Calculated properties

gas-phase ion-pair formation e⁻ + WMe4 → WMe3⁺ + CH3⁻ + e⁻
functional: CCSD(T)//ωB97X-D3(BJ)
remark: not checked against measurements; a ground state's spin is unsure
thermochemical threshold energy at 0 K: 9.87 eV

non-crystalline Al2O3 with 7.2 surface OH groups per square nanometer, reaction [C6H13S]* + MoO2Cl2 → Cl* + [C6H13S]MoO2Cl at a full inhibitor layer of hexanethiol (bound by HexSH + OH* → C6H13S* + H2O; 4.5 per nm²), less one molecule per cell,, 1.11 nm² surface unit cell
functional: optB88-vdW//r²SCAN+rVV10
remark: not checked against measurements; from a constrained structure, not a true saddle; one patch of a glass that a learned potential made; the products lie above the transition state; the slab has a lower form; the top may be a constrained point on the way into the layer
transition-state energy (relative to the separated reactants): -0.01 eV

amorphous SiO2 with 2.1 OSiMe3 and 2.1 OH per nm², O atom (in CH2O2; bonded to H and C; donating an H bond to O) of reacted HCOOH (turned into C2H5O2 (with CH3 from the slab, on Si)), areal coverage of 0.69 per square nanometer
functional: r²SCAN+rVV10
remark: one small patch, and a learned potential made the glass; the surface is metastable, as it has a lower form; other products may be lower
bond length O-H: 0.97 Å
bond length O-C: 1.40 Å
hydrogen-bond length from H to its acceptor (donated to O): 2.11 Å
height above the adsorbate-free surface's top heavy atom: -0.6 Å

reaction Mo((CH3)3CN)2(N(CH3)2)(NH)* → Mo((CH3)3CN)2(N(CH3)2)N* + H* on Mo/N-terminated β-Mo2N(001)
functional: harmonic transition-state theory on RPBE//rev-vdW-DF2
remark: the program warned about an electronic state
log10 of the forward rate constant in s⁻¹ (200 °C): 1.2
log10 of the forward rate constant in s⁻¹ (300 °C): 3.3
log10 of the forward rate constant in s⁻¹ (400 °C): 4.8
log10 of the backward rate constant in s⁻¹ (300 °C, per site at unit coverages): 3.0

clean (111) surface of rhodium, surface Rh atom (bonded to 9 Rh, and to C of the adsorbate; 0.1 Å above the adsorbate-free surface's top heavy atom; one of 3 alike) beside intact adsorbed CO, areal coverage of 1.01 per square nanometer
functional: PBEsol ΔSCF on r²SCAN+rVV10 geometries
core-level Rh 3d5/2 binding energy (from the Fermi level, calibrated to one measured line): 306.87 eV
core-level Rh 3d5/2 binding-energy shift (relative to the substrate's own line): -0.35 eV

amorphous InGaZnO4 (cooled at 3 K/ps), O atom (neighbours Ga at 1.82 Å (which has 4 O), Zn at 1.97 Å (3 O), Zn at 2.02 Å (5 O); 2.73 Å from the defect) at an O vacancy holding one H (charge +1; as H on metal; the missing O was bonded to 1 In, 1 Ga and 1 Zn; nearest metals In at 1.7 Å, Ga at 2.1 Å, Zn at 2.2 Å, Zn at 2.8 Å and Ga at 3.0 Å)
functional: LAK ΔSCF on r²SCAN geometries
remark: not checked against measurements; a learned potential made the glass; without the cell's charged background, about 0.2 eV higher per unit of positive charge
core-level O 1s binding-energy shift (relative to its element's mean in the defect-free film): -0.18 eV

amorphous InGaZnO_x (In/Ga/Zn molar ratio 1/3/2), O atom (bonded to 2 Ga and 1 Zn; 2.91 Å from the defect) at an O vacancy holding one H (charge +1; as H on metal; the missing O was bonded to 1 In, 1 Ga and 2 Zn; nearest metals Ga at 1.8 Å, Zn at 1.9 Å, In at 2.4 Å, Zn at 2.6 Å and Ga at 3.6 Å)
functional: HSE06 on r²SCAN geometries
remark: such values missed their lab check; a learned potential made the glass
quadrupole coupling C_Q of ¹⁷O: 4.90 MHz

fragmentation CH2C(C)CH2(a) → CH2CC(a) + CH2(a) on (10-11)-oriented ε-TaN with nitrogen termination
functional: harmonic transition-state theory on RPBE//rev-vdW-DF2
log10 of the forward rate constant in s⁻¹ (200 °C): -1.0
log10 of the forward rate constant in s⁻¹ (300 °C): 1.5
log10 of the forward rate constant in s⁻¹ (400 °C): 3.4
log10 of the backward rate constant in s⁻¹ (300 °C, per site at unit coverages): -6.5

isolated neutral Be–Au atom pair, lowest-energy state found, separate α and β spatial orbitals
functional: scalar-relativistic r²SCAN
expectation value of S² (0.15 Å apart): 3.75
expectation value of S² (0.2 Å apart): 3.75
expectation value of S² (0.25 Å apart): 3.75
expectation value of S² (0.3 Å apart): 0.76
expectation value of S² (0.35 Å apart): 0.76
expectation value of S² (0.4 Å apart): 0.76

clean wurtzite ZnO(10-10) surface, reaction Zn(hfac)2* + 2 H* (on O) → Zn vacancy holding 2 H + Zn(hfac)2(g) at a top Zn atom (originally bonded to 3 O), surface unit cell of 1.34 nm²
functional: HSE06-D3(BJ)//r²SCAN+rVV10
remark: not checked against measurements; a state may be metastable; a structure isn't fully relaxed; crowded by its periodic images
desorption energy of the etch product: 3.10 eV

a 4-atom Cu cluster on monolayer WSe2, unreacted with the surface
functional: HSE06+D3(BJ)//r²SCAN+rVV10
remark: the same calculation in r2SCAN+rVV10 missed its lab check
energy of the heaped or upright form less the flat-lying form: 0.02 eV

gas-phase ion-pair formation e⁻ + Ga(NEt2)3 → Ga(NEt2)2⁻ + NEt2⁺ (rearranged) + e⁻
functional: B2GP-PLYP-D3(BJ)//ωB97X-D3(BJ)
remark: not checked against measurements
thermochemical threshold energy at 0 K: 6.76 eV

dipolar dissociation (DD) channel e + CH2FCHF → F⁻ + [CH2FCH]⁺ + e (gas phase, rearranged cation), parent molecule: 1,2-difluoroethyl radical
functional: PBE0-D3(BJ)//ωB97X-D3(BJ)
remark: not checked against measurements
thermochemical threshold energy at 0 K: 8.92 eV

amorphous WO3 with 4.1 OH/nm² (model of the native oxide on W), reaction O-H* + Hf(OtBu)4 → O-Hf(OtBu)3* + tBuOH (Hf(OtBu)4 = tetrakis(tert-butoxo)hafnium), at a gas pressure of 10 Pa, in a 1.46 nm² simulation cell
functional: transition-state theory on rev-vdW-DF2//r²SCAN+rVV10
remark: this method missed its lab check on sticking probabilities; an upper limit; no saddle was found; one patch of a glass that a learned potential made
log10 of the reaction probability per collision (250 °C): 0.0

the reaction NbF2* + H* → NbF* + HF* on Si-terminated NbSi2(10-12)
functional: harmonic transition-state theory on rev-vdW-DF2
remark: this method missed its lab check on barriers; the surface itself rearranges; the saddle is only one stage's, and another may be higher; DFT didn't follow the whole path; the saddle is mainly another motion than the bond's breaking
log10 of the forward rate constant in s⁻¹ (200 °C, per site at unit coverages): -2.2
log10 of the forward rate constant in s⁻¹ (300 °C, per site at unit coverages): 0.6
log10 of the forward rate constant in s⁻¹ (400 °C, per site at unit coverages): 2.5

oxygen vacancy in TiN(001)/m-ZrO2(010)/TiN(001) stack (+5.5 O/nm²), interface 1, m-ZrO2 side, 7.1 Å from the electrode's surface plane, site bonded to 4 Zr, 9.2×10¹³ /cm²
functional: LAK
remark: one site in one model; includes a wider rearrangement of the stack; a lone defect's would differ; not checked against measurements
formation energy at the electrode's Fermi level (against O2 molecules): 6.12 eV
scavenging energy to move this site's O into the electrode (negative if favourable) (on an inner site of the electrode's N, which is pushed towards the interface or into it): 5.43 eV
scavenging energy to move this site's O into the electrode (negative if favourable) (in a vacancy of N that the electrode already has): 1.39 eV
energy to move this site's O to the nearer interface (negative if favourable): 4.25 eV